## ZnInGaO4 in R3m, Zr on Zn's site, ordered model, charge +2, no free-carrier scattering, 1e20 defects/cm³, averaged over directions
HSE06 (partly with r2SCAN force constants) + T-matrix and Boltzmann transport results
remark: the same calculation in r2SCAN missed its lab check on dopants that give free carriers; the defect's scattering is probably a little low; the real, disordered material conducts heat much less well
lattice thermal conductivity at 300 K (free paths limited by boundaries to 20 nm): 5.31 W/(m K)
lattice thermal conductivity at 300 K (free paths limited by boundaries to 100 nm): 9.26 W/(m K)
lattice thermal conductivity at 300 K (free paths limited by boundaries to 1000 nm): 15.6 W/(m K)